Computed values

At the LDA level, a sheet of tantalum sulfide (TaS₂) shows a DOS near EF (about ±0.2 eV) of 0.492 states/eV per atom.
At the PET-OMat-S (machine-learned potential) level, barium copper phosphide (BaCuP) in P6₃/mmc (+0.5% [0001] uniaxial strain) shows a V/N of 24 Å³/atom.